formula; space group; method; remark; highest-frequency Γ mode without LO–TO splitting [cm^-1]
PtCu6; I4/mmm, #139; DFT-PBEsol; without LO-TO splitting; 256
LaRhSb2; P4/nmm, #129; DFT-PBEsol; without LO-TO splitting; 190
NiCu5Al4; Cm; PET-OMat-S (machine-learned potential); without LO-TO splitting; 382
Sc2BiSbO8; Cmmm, #65; SevenNet-0 (machine-learned potential); without LO-TO splitting; 688
NiIn2; Fddd; DFT-PBEsol; without LO-TO splitting; 219
AuInTe2; Pccm; rVV10; without LO-TO splitting; 178
La2Ni2Ga; C2/c; PET-OMat-S (machine-learned potential); without LO-TO splitting; 168
Mn2NiAl3; P4/mmm, #123; SevenNet-0 (machine-learned potential); without LO-TO splitting; 339
ordered RbCl0.2I0.8; Immm, #71; DFT-PBEsol; without LO-TO splitting; 115
Ti8Nb; I4/mmm, #139; PET-OMAD-S (machine-learned potential); "doubtful: it relaxed to a cell whose proportions differ from the given one's by over 8%; without LO-TO splitting"; 244
Ca2Au2Cu; Immm, #71; AM05; "doubtful: it relaxed to a cell whose proportions differ from the given one's by over 8%; without LO-TO splitting"; 212
Co2NiCu3; P3m1, #156; DFT-r2SCAN; without LO-TO splitting; 280